Computed values

Within r2SCAN+D3(BJ), GeCl3 in R-3 (remark: without LO-TO splitting) is found to have an ω_max(Γ) of 429 1/cm.
Within PET-OMAD-S+D3(BJ) (machine-learned potential), Cd₂Cu₂Ba₂S₅ in C2/m is found to have an E_f of -1.15 eV per atom.
AuRhNb₆ in Pm3̄ was studied in SevenNet-l3i5 (machine-learned potential), where its atomic volume equals 17.7 Å³/atom.
Within DFT (r2SCAN), Cd₄RbP₂As in R3̄m is found to have an atomic volume of 26.0 Å³/atom.